Relaxed structures from a DFT study of F on O's site next to Sr on Hf's site in HfO2 (Pca21)

They can include metastable forms and reference structures, such as a clean host or a free molecule. Learned potentials proposed many of the starting structures, and made any amorphous part.

A periodic cell (FHf47O95Sr, charge -3), relaxed in r2SCAN:
144
Lattice="-5.2462 -10.0603 5.0588 -5.2462 5.0301 -10.1176 5.2462 -5.0301 -10.1176" pbc="T T T"
Hf -0.159 -1.173 -17.699
O -1.349 -4.798 -16.452
O -1.39 0.209 -16.435
O -3.177 -2.789 -15.982
O -0.629 -2.112 -15.854
Hf -2.484 -6.166 -15.195
Hf 0.178 -3.843 -15.188
Hf -2.436 -1.158 -15.185
O -1.22 -4.828 -13.946
O -3.792 -0.137 -13.893
O -1.189 0.232 -13.884
O -3.815 -5.29 -13.848
O -1.919 -7.202 -13.36
O -1.925 -2.149 -13.352
O -4.568 -7.919 -13.346
O 0.695 -2.864 -13.347
O -4.538 -2.877 -12.951
Hf -2.803 -8.878 -12.66
Hf -5.438 -6.199 -12.658
Hf -0.176 -6.192 -12.696
Hf 2.455 -3.869 -12.662
Hf -2.815 -3.852 -12.645
Hf -0.144 -1.143 -12.643
Hf -2.784 1.183 -12.629
O -4.018 -10.244 -11.375
O -1.418 -9.858 -11.382
O -4.048 -5.23 -11.373
O 1.221 -5.237 -11.423
O -1.376 -4.812 -11.423
O 3.847 -4.829 -11.382
O -4.036 -0.206 -11.375
O -1.434 0.191 -11.364
O -3.346 -7.876 -10.88
O -0.687 -7.182 -10.915
O 1.91 -2.877 -10.855
O -5.941 -7.187 -10.783
O -0.686 -2.148 -10.8
O -3.318 2.153 -10.797
O -3.245 -2.942 -10.664
O -5.936 -2.11 -10.74
Hf -2.47 -6.168 -10.218
Hf -2.455 -11.201 -10.074
Hf -5.031 -8.887 -10.081
Hf 0.139 -8.87 -10.11
Hf 2.803 -6.204 -10.126
Hf 0.18 -3.872 -10.139
Hf -5.084 -3.839 -10.137
Hf -2.459 -1.188 -10.102
Hf -5.087 1.159 -10.114
O -1.177 -9.887 -8.854
O -3.856 -5.244 -8.862
O 1.433 -5.19 -8.924
O 4.044 -4.86 -8.85
O -1.267 -4.818 -8.89
O -6.466 0.192 -8.852
O -3.828 -10.247 -8.831
O -6.47 -4.814 -8.844
O -3.856 -0.208 -8.847
O -1.261 0.182 -8.827
O -1.9 -7.252 -8.596
O -1.91 -12.27 -8.326
O 0.688 -7.883 -8.279
O -7.172 -7.178 -8.278
O 3.355 -7.203 -8.329
O -4.574 -2.89 -8.251
O 0.672 -2.885 -8.295
O -7.193 -2.146 -8.264
O -4.549 2.146 -8.278
O -4.511 -7.871 -8.231
O -1.942 -2.148 -8.24
Hf -0.171 -11.226 -7.563
Hf 2.449 -8.886 -7.587
Hf -0.346 -6.25 -7.641
Hf -5.416 -6.181 -7.6
Hf -2.816 -3.864 -7.611
Hf 2.432 -3.91 -7.589
Hf -8.044 -3.85 -7.576
Hf -5.426 -1.167 -7.582
Hf -0.18 -1.194 -7.566
Hf -2.798 1.166 -7.576
Hf -2.705 -8.702 -7.407
O 1.349 -10.389 -6.419
O -1.549 -10.06 -6.393
O 1.203 -5.245 -6.372
O -4.096 -10.213 -6.286
O -9.266 -5.245 -6.319
O -4.01 -5.241 -6.331
O -6.639 -4.836 -6.324
O -1.388 -4.832 -6.344
O -4.009 -0.205 -6.326
O -1.4 0.189 -6.308
O -5.94 -7.19 -5.762
O -3.315 -2.883 -5.76
O 1.912 -2.876 -5.758
O -5.943 -2.154 -5.762
O -3.299 2.169 -5.765
O -0.692 -12.247 -5.73
O -8.539 -2.919 -5.716
O -0.69 -2.179 -5.722
O -3.322 -7.941 -5.549
Sr 0.039 -8.772 -5.09
Hf -7.698 -6.2 -5.06
Hf -5.081 -3.864 -5.072
Hf 0.178 -3.913 -5.061
Hf -2.445 -1.187 -5.052
Hf 0.17 -13.923 -5.049
Hf -2.503 -11.257 -5.025
Hf -5.13 -8.905 -5.019
Hf -2.41 -6.18 -5.036
F -0.291 -6.503 -4.773
O -3.93 -10.302 -3.77
O -9.087 -5.251 -3.785
O -3.895 -5.243 -3.809
O -6.481 -4.833 -3.801
O -1.328 -4.661 -3.755
O -3.84 -0.177 -3.823
O -1.209 0.19 -3.798
O -1.393 -9.966 -3.694
O -4.545 -2.857 -3.278
O -1.931 -12.306 -3.223
O -4.607 -7.942 -3.157
O -7.181 -7.2 -3.246
O 0.697 -2.858 -3.222
O -1.97 -2.097 -3.178
O -1.991 -7.171 -3.146
Hf -2.826 -8.918 -2.522
Hf -5.429 -6.202 -2.527
Hf -0.203 -6.183 -2.536
Hf -2.826 -3.844 -2.528
Hf -0.17 -1.176 -2.532
O -4.048 -5.207 -1.282
O -1.419 -4.823 -1.253
O -4.031 -10.266 -1.243
O -1.412 -9.853 -1.225
O -3.316 -7.907 -0.661
O -5.937 -7.183 -0.701
O -3.325 -2.865 -0.686
O -0.678 -2.168 -0.712
Hf -2.453 -11.241 0.008
Hf -5.079 -8.872 0.011
Hf -2.467 -6.19 0.006
O -3.847 -5.2 1.22
O -3.837 -10.255 1.275
O -4.554 -7.911 1.848
